Computed values

Crystal & Case & Method & Remark & Result \\
\hline
bare TiN(100) & reaction [C6H6N]* + GaCl3 → Cl* + [C6H6N]GaCl2 at a full inhibitor layer of aniline (bound by aniline → C6H6N* + ½ H2; 4.5 per nm²), 1.78 nm² cell & optB88-vdW//r2SCAN+rVV10 & not checked against measurements; an unconfirmed saddle & TS energy relative to separated reactants 0.64 eV \\
bare W-terminated (0001) surface of WC & reaction HfCp(NMe2)3 → C11H22HfN3* + H* (by C-H scission; HfCp(NMe2)3 = (cyclopentadienyl)tris(dimethylamido)hafnium), 0.88 nm² surface unit cell, gas-phase pressure of 10 Pa & transition-state theory on r2SCAN+rVV10 & this method missed its lab check on sticking probabilities; crowded by its periodic images & log10 of the site-normalised net rate (s⁻¹) at 150 °C, parallel reactions not considered 4.1; log10 of the site-normalised net rate (s⁻¹) at 250 °C, parallel reactions not considered 4.1; log10 of the site-normalised net rate (s⁻¹) at 350 °C, parallel reactions not considered 4.0; log10 of the site-normalised net rate (s⁻¹) at 450 °C, parallel reactions not considered 4.0 \\
H-terminated Si(110) (one H per top-layer Si atom) & tetrakis(ethylmethylamido)hafnium adsorbed, simulation cell cross-section 1.25 nm² & transition-state theory on r2SCAN+rVV10 & not checked against measurements; crowded by its periodic images & Arrhenius E$_{des}$ for intact molecular desorption at 250 °C 0.62 eV; log10(ν$_{des}$ / s⁻¹) for desorption of the intact molecule at 250 °C 18.9; common logarithm of k$_{des}$ in s⁻¹ for the molecularly adsorbed species leaving intact at 150 °C 11.5; common logarithm of k$_{des}$ in s⁻¹ for the molecularly adsorbed species leaving intact at 250 °C 13.0 \\
pristine W(110) & reaction HfCl4 → HfCl3* + Cl* at a full inhibitor layer of butanethiol (bound by BuSH → C4H9S* + ½ H2; 6.1 per nm²), less one molecule per cell,, simulation cell cross-section 1.48 nm² & rev-vdW-DF2//r2SCAN+rVV10 & not checked against measurements; the inhibitors move aside, over an unknown barrier; the reference layer relaxed to a lower form; the top may be a constrained point on the way into the layer; the top of the way in, as none of the reaction's own was located & TS energy relative to separated reactants 0.74 eV; TS energy on the inhibited surface relative to that on the uninhibited surface, each at its best site 3.36 eV \\
distorted cubic TaN(100), bare & reaction Hf(NMe2)4 → Hf(NMe2)3* + NMe2* (Hf(NMe2)4 = tetrakis(dimethylamido)hafnium) at a full inhibitor layer of (dimethylamino)trimethylsilane (bound by SiMe3(NMe2) → SiC5H14N* + ½ H2; 1.9 per nm²), simulation cell cross-section 1.54 nm² & r2SCAN+rVV10 & not checked against measurements; its electronic state is in doubt; the ideal slab's distortion is peculiar to this cell & E(adsorbed products) − E(separated reactants) -0.76 eV \\
amorphous HfO$_{2}$ with 6.7×10¹⁴ OH/cm² & reaction O-H* + HfCp(NMe2)3 → O-Hf(C5H5)(NMe2)2* + HNMe2 (HfCp(NMe2)3 = (cyclopentadienyl)tris(dimethylamido)hafnium) at a full inhibitor layer of trimethoxy(phenyl)silane (bound by SiPh(OMe)3 + H* → SiC8H11O2* + CH4O; 2.5 per nm²), 1.19 nm² surface unit cell, gas-phase pressure of 10 Pa & transition-state theory on optB88-vdW//r2SCAN+rVV10 & not checked against measurements; a structure isn't fully relaxed; from a constrained structure, not a true saddle; one patch of a glass that a learned potential made; the final products' energy is unknown; with estimated vibrations & log10 of the site-normalised net rate (s⁻¹) at 150 °C, parallel reactions not considered -68.5; log10 of the site-normalised net rate (s⁻¹) at 250 °C, parallel reactions not considered -56.8; log10 of the site-normalised net rate (s⁻¹) at 350 °C, parallel reactions not considered -48.8 \\
pristine Cu(111) & tricarbonyl(1,3-cyclohexadiene)ruthenium adsorbed on a full inhibitor layer of butanethiol (bound by BuSH → C4H9S* + ½ H2; 6.1 per nm²), 1.48 nm² surface unit cell, gas-phase pressure of 10 Pa & transition-state theory on optB88-vdW//r2SCAN+rVV10 & not checked against measurements; with estimated vibrations & log10 of the equilibrium fractional coverage of the molecular (non-dissociated) precursor state at 250 °C, ignoring its reactions -9.9 \\
pristine Co(0001) & (2,4-dimethylpentadienyl)(ethylcyclopentadienyl)ruthenium adsorbed, simulation cell cross-section 0.84 nm² & RPBE//r2SCAN+rVV10 & not checked against measurements; a lower, reacted state exists & energy of molecular adsorption, with negative values meaning bound 0.60 eV \\
bare Ru(0001) & reaction [C4H9Si]H* + Hf(NMe2)4 → [C4H9Si]Hf(NMe2)3* + HNMe2 (Hf(NMe2)4 = tetrakis(dimethylamido)hafnium) at a full inhibitor layer of butylsilane (bound by SiH3(nBu) → SiC4H10* + H2; 6.3 per nm²), less one molecule per cell,, 1.57 nm² cell & rev-vdW-DF2//r2SCAN+rVV10 & not checked against measurements; from a constrained structure, not a true saddle; the reference layer relaxed to a lower form & TS energy relative to separated reactants 7.71 eV; ΔE‡ (from the adsorbed state) 8.26 eV \\
dried amorphous SiO2, with strained, exposed Si and 1.4 free OH per nm² & reaction HfCl4 → HfCl3* + Cl* at a full inhibitor layer of (dimethylamino)trimethylsilane (bound by SiMe3(NMe2) → SiC3H9* + C2H6N*; 0.7 per nm²), 1.45 nm² cell, gas at 10 Pa & transition-state theory on optB88-vdW//r2SCAN+rVV10 & not checked against measurements; one patch of a glass that a learned potential made; the product can fall back, so it assumes a further step that takes 1 s; the slab has a lower form; with estimated vibrations & log10 of the site-normalised net rate (s⁻¹) at 150 °C, parallel reactions not considered 0.6; log10 of the site-normalised net rate (s⁻¹) at 250 °C, parallel reactions not considered -0.9; log10 of the site-normalised net rate (s⁻¹) at 350 °C, parallel reactions not considered -2.7 \\
a-WO$_{3}$ surface (4.1 OH nm⁻²) representing the native oxide of tungsten & reaction O-[C6H11]* + HfCl4 → O-HfCl3* + [C6H11]Cl at a full inhibitor layer of 3-hexyne (bound by hexyne + H* → C6H11*; 2.7 per nm²), 1.46 nm² surface unit cell, gas-phase pressure of 10 Pa & transition-state theory on rev-vdW-DF2//r2SCAN+rVV10 & not checked against measurements; from a constrained structure, not a true saddle; one patch of a glass that a learned potential made; with estimated vibrations & log10(k/s⁻¹) from the adsorbed state at 250 °C -5.3 \\
hydroxylated rutile SnO$_{2}$(110) surface, terminal OH density 4.7 nm⁻² and bridging OH density 4.7 nm⁻² & reaction O-H* + MoCl5 → O-MoCl4* + HCl at a full inhibitor layer of (dimethylamino)trimethylsilane (bound by SiMe3(NMe2) + H* → SiC3H9* + C2H7N; 2.3 per nm²), less one molecule per cell,, simulation cell cross-section 1.29 nm² & rev-vdW-DF2//r2SCAN+rVV10 & not checked against measurements; sensitive to the slab's thickness & TS energy relative to separated reactants -0.30 eV; ΔE‡ (from the adsorbed state) 0.84 eV; TS energy on the inhibited surface relative to that on the uninhibited surface, each at its best site 0.61 eV; E(adsorbed products) − E(separated reactants) -1.11 eV; net reaction energy with reactants and products at infinite separation -0.90 eV \\
amorphous Si3N4 with 4.3 NH2 and 4.3 NH per nm² & reaction N-H* + MoCl5 → N-MoCl4* + HCl at a full inhibitor layer of phenol (bound by phenol → C6H5O* + H*; 1.7 per nm²), less one molecule per cell,, 1.16 nm² cell, gas at 10 Pa & transition-state theory on optB88-vdW//r2SCAN+rVV10 & not checked against measurements; its edge-sharing tetrahedra may be unusually reactive; its electronic state is in doubt; one patch of a glass that a learned potential made; the slab has a lower form; with estimated vibrations & Arrhenius activation energy of the surface reaction starting from the adsorbed state at 400 °C 0.69 eV; log10(k/s⁻¹) from the adsorbed state at 400 °C 8.0 \\
bare NiSi(010), in the setting Pnma, whose b is the shortest axis versus methylated amorphous SiO2 (a model of SiOCH), with 2.8 Si-CH3 and 1.4 OH per nm² & initial uptake of tricarbonyl(2,3-dimethylbutadiene)ruthenium with no inhibitor, partial pressure of the precursor: 10 Pa & transition-state theory on r2SCAN+rVV10 (no better than guessing on published processes) & this method missed its lab check on sticking probabilities; first steps on ideal surfaces, not a film's selectivity; one patch of a glass that a learned potential made; the limits are for a further step that takes 1 s or no time; the slab has a lower form; the slab may have a lower form; this approach missed its lab check on selectivity; uptake on SiOCH may be too low & lower bound of log10 of the NiSi(010)-to-SiOCH uptake-rate ratio at 250 °C 12.0; lower bound of log10 of the NiSi(010)-to-SiOCH uptake-rate ratio at 350 °C 10.9; upper estimate of the log10 relative uptake rate, NiSi (010) versus SiOCH, at 250 °C 13.6; upper estimate of the log10 relative uptake rate, NiSi (010) versus SiOCH, at 350 °C 13.5 \\
F-terminated amorphous Al$_{2}$O$_{3}$ (7.2 F nm⁻²) & tetrakis(dimethylamido)hafnium adsorbed on a full inhibitor layer of aniline (bound by aniline → aniline*; 0.9 per nm²), simulation cell cross-section 1.11 nm² & transition-state theory on r2SCAN+rVV10 & not checked against measurements; one patch of a glass that a learned potential made; the slab has a lower form; with estimated vibrations & Arrhenius E$_{des}$ for intact molecular desorption at 250 °C 1.61 eV; log10(ν$_{des}$ / s⁻¹) for desorption of the intact molecule at 250 °C 21.7; common logarithm of k$_{des}$ in s⁻¹ for the molecularly adsorbed species leaving intact at 150 °C 2.5; common logarithm of k$_{des}$ in s⁻¹ for the molecularly adsorbed species leaving intact at 250 °C 6.2; common logarithm of k$_{des}$ in s⁻¹ for the molecularly adsorbed species leaving intact at 350 °C 8.7 \\
Ru(0001) surface covered by disordered RuO$_{2}$ with 3.8 OH/nm² (Ru native-oxide model) & MoCl5 adsorbed on a full inhibitor layer of aniline (bound by aniline + OH* → C6H6N* + H2O; 3.8 per nm²), simulation cell cross-section 1.57 nm² & r2SCAN+rVV10 & one patch of a glass that a learned potential made; the adsorbed precursor is ionized, so this holds only at about one per cell & shortest distance from the molecule's Cl to an inhibitor's H 2.58 Å; Δz of the precursor's Mo from the undisturbed layer's top heavy atom, positive above it 1.3 Å; Bader charge of the adsorbate -0.61 e \\
amorphous Ta2O5 with 4.7 OH per nm², carrying the product of Ru(PhEt)(Et-chd) → RuC8H12* + C8H10* (and then C8H10 leaves to the gas) & reaction Ru(Et-chd)* + H2 → Ru(H2)* + Et-chd (with the co-reactant's H-H bond parted), 1.27 nm² surface unit cell, gas-phase pressure of 10 Pa & transition-state theory on optB88-vdW//r2SCAN+rVV10 & not checked against measurements; a barrierless path may exist; a higher saddle may lie on the way; a lower path may exist; includes a rearrangement of the surface; one patch of a glass that a learned potential made; the precursor's own reaction is doubtful; the slab has a lower form & log10 of the site-normalised net rate (s⁻¹) at 150 °C, parallel reactions not considered -11.8; log10 of the site-normalised net rate (s⁻¹) at 250 °C, parallel reactions not considered -9.0; log10 of the site-normalised net rate (s⁻¹) at 350 °C, parallel reactions not considered -7.2; log10 of the site-normalised net rate (s⁻¹) at 450 °C, parallel reactions not considered -5.8 \\
pristine Mo(110) & reaction InCp → In* + C5H5* (InCp = (cyclopentadienyl)indium) at a full inhibitor layer of aniline (bound by aniline → C6H6N* + ½ H2; 2.6 per nm²), less one molecule per cell,, 1.54 nm² surface unit cell, gas-phase pressure of 10 Pa & transition-state theory on rev-vdW-DF2//r2SCAN+rVV10 & not checked against measurements; the product can fall back, so it assumes a further step that takes 1 s; with estimated vibrations & log10 of the site-normalised net rate (s⁻¹) at 150 °C, parallel reactions not considered 0.2; log10 of the site-normalised net rate (s⁻¹) at 250 °C, parallel reactions not considered 0.2; log10 of the site-normalised net rate (s⁻¹) at 350 °C, parallel reactions not considered 0.0 \\
pristine Rh(111) & reaction [C4H9S]* + HfCl4 → Cl* + [C4H9S]HfCl3 at a full inhibitor layer of butanethiol (bound by BuSH → C4H9S* + ½ H2; 7.0 per nm²), less one molecule per cell,, 0.99 nm² surface unit cell, gas-phase pressure of 10 Pa & transition-state theory on r2SCAN+rVV10 & not checked against measurements; a higher saddle may lie on the way; from a constrained structure, not a true saddle; r2SCAN+rVV10's magnetism here may be an artefact; the reference layer relaxed to a lower form; the separated products may be too high; with estimated vibrations & log10 of the site-normalised net rate (s⁻¹) at 150 °C, parallel reactions not considered -28.1; log10 of the site-normalised net rate (s⁻¹) at 250 °C, parallel reactions not considered -22.8; log10 of the site-normalised net rate (s⁻¹) at 350 °C, parallel reactions not considered -19.2 \\
Mo native oxide, modeled as a-MoO$_{3}$ with 4.1 OH/nm² & H2 adsorbed on a full inhibitor layer of acetic acid (bound by AcOH + OH* → C2H3O2* + H2O; 4.1 per nm²), 1.46 nm² surface unit cell, gas-phase pressure of 10 Pa & transition-state theory on optB88-vdW//r2SCAN+rVV10 & r2SCAN+rVV10 missed its lab check on layers' densities and losses; one patch of a glass that a learned potential made; the reference surface relaxed to a lower form & log10 of the equilibrium fractional coverage of the molecular (non-dissociated) precursor state at 250 °C, ignoring its reactions -7.5 \\
NiSi(010) (bare, space group Pnma, shortest axis b) & reaction MoO2Cl2 → MoOCl2* + O* at a full inhibitor layer of butanethiol (bound by BuSH → C4H9S* + H*; 4.4 per nm²), simulation cell cross-section 1.13 nm² & r2SCAN+rVV10 & not checked against measurements; other bonds change too; the slab has a lower form & E(adsorbed products) − E(separated reactants) -1.27 eV \\
germanium (100) surface, 2×1 dimer reconstruction, with one hydrogen atom on each dimer atom & reaction Si2H6 → SiH2(SiH3)* + H*, simulation cell cross-section 1.28 nm² & HSE06-D3(BJ)//r2SCAN+rVV10 with a ωB97M-V cluster correction & r2SCAN+rVV10 missed its lab check on barriers & TS energy relative to separated reactants 1.60 eV \\
wurtzite CoO(0001) with 5.7 bridging OH per nm² (a model of cobalt's native oxide) & reaction MoO2Cl2 → MoO2Cl* + Cl* at a full inhibitor layer of aniline (bound by aniline + OH* → C6H6N* + H2O; 3.6 per nm²), less one molecule per cell,, 1.40 nm² cell, gas at 10 Pa & transition-state theory on HSE06-D3(BJ)//r2SCAN+rVV10 & not checked against measurements; from a constrained structure, not a true saddle; other bonds change too; the constraint may raise the top; with estimated vibrations & log10 of the backward rate constant (s⁻¹) at 400 °C 4.9 \\